Simulation summary

Compound, Space group, Case, Functional, Remark, Result
Ca₃AuIn₃SiGe, "P6̄, no. 174", -, optB88-vdW, -, DOS near EF (about ±0.4 eV) 0.239 states/eV per atom
Sc₅RhPd₄, "P4/mmm, no. 123", -, r2SCAN, -, DOS near EF (about ±0.4 eV) 0.626 states/eV per atom
Sc6GeSe2S3, C2/m, "Hf substituting for Sc (site 2 of 2), 1 in 18", PBEsol, -, DOS near EF (about ±0.4 eV) 0.434 states/eV per atom
La8Ge5Bi, I-4, "Si substituting for Ge (site 1 of 2), 1 in 10", r2SCAN+SOC, -, DOS near EF (about ±0.4 eV) 0.597 states/eV per atom
FeGaGe, "Fddd, no. 70", -, HSE06, -, DOS near EF (about ±0.4 eV) 0.291 states/eV per atom; spin polarization near EF -0.05 %; maximum spin magnetic moment on a single atom 2.228 μ_B
Cu₃AsS₄, "P4̄3m, no. 215", -, PBEsol, -, DOS near EF (about ±0.4 eV) 0.385 states/eV per atom
Mg₃ZrCu₈, "P3m1, no. 156", -, LDA, -, DOS near EF (about ±0.4 eV) 0.432 states/eV per atom
Ti₄C₃Bi, "R3̄m, no. 166", -, r2SCAN, "doubtful: the average over energy may be far from the value at the Fermi level itself, and can even change the other way", DOS near EF (about ±0.4 eV) 0.548 states/eV per atom
Pt2CuAl, P4/mmm, "Ni substituting for Al, 1 in 8", r2SCAN, -, DOS near EF (about ±0.4 eV) 0.354 states/eV per atom
MnAu₅Al, "P4/mmm, no. 123", "cobalt on the manganese site, 1 in 4", BEEF-vdW, -, DOS near EF (about ±0.4 eV) 0.457 states/eV per atom; spin polarization near EF 15.61 %; total spin moment ms of the cell 2.566 μ_B; maximum spin magnetic moment on a single atom 4.192 μ_B
Ba₅Au₂Ga, "I4/mcm, no. 140", "neutral gallium vacancy, 32-atom cell", PBEsol, -, DOS near EF (about ±0.4 eV) 1.040 states/eV per atom
ZrNi2In5, C2/m, "Co substituting for Ni, 1 in 8", HISS, -, DOS near EF (about ±0.4 eV) 0.269 states/eV per atom
Mg₄BC, "P3m1, no. 156", -, rSCAN, -, DOS near EF (about ±0.4 eV) 0.268 states/eV per atom
Co2FeSi, Fm-3m, "In substituting for Fe, 1 in 8", HSE06, -, DOS near EF (about ±0.4 eV) 0.119 states/eV per atom; spin polarization near EF 95.17 %; total spin moment ms of the cell 43 μ_B; maximum spin magnetic moment on a single atom 3.292 μ_B
Ba₂AuGa₃Ge₄, "P4̄m2, no. 115", "neutral gallium vacancy (4-fold site), 30-atom cell", r2SCAN, -, DOS near EF (about ±0.4 eV) 0.322 states/eV per atom
HfTiV2Ge2, I4mm, "Ta substituting for V, 1 in 10", r2SCAN+SOC, -, DOS near EF (about ±0.4 eV) 0.547 states/eV per atom
ZrPd₂Si₂, "I4/mmm, no. 139", "germanium on the silicon site, 1 in 10", r2SCAN+rVV10, -, DOS near EF (about ±0.4 eV) 0.480 states/eV per atom
NbO (niobium(II) oxide), "Pm3̄m, no. 221", "magnesium on the niobium site, 1 in 12", r2SCAN, -, DOS near EF (about ±0.4 eV) 0.327 states/eV per atom
Mg₂LaPt₂, "Fmmm, no. 69", -, HSE06, -, DOS near EF (about ±0.4 eV) 0.406 states/eV per atom
Ta2NiAl3, R-3m, "Si substituting for Al, 1 in 12", optPBE-vdW, -, DOS near EF (about ±0.4 eV) 0.503 states/eV per atom
Pt₂Ag₃, "R3̄m, no. 166", "cadmium on the silver site (next to 6 Ag and 6 Pt), 1 in 21", optB86b-vdW, -, DOS near EF (about ±0.4 eV) 0.401 states/eV per atom
MgAg6Al, P4/mmm, -, HISS, -, DOS near EF (about ±0.4 eV) 0.233 states/eV per atom
Sc₄CNSe₂, "P2/m, no. 10", "neutral antisite nitrogen on the carbon sublattice, 32-atom cell", HSE06, -, DOS near EF (about ±0.4 eV) 0.265 states/eV per atom
La₂Pd₃NiGa₂, "P3m1, no. 156", "hafnium on the lanthanum site (14-fold site), 1 in 8", optB88-vdW, -, DOS near EF (about ±0.4 eV) 0.588 states/eV per atom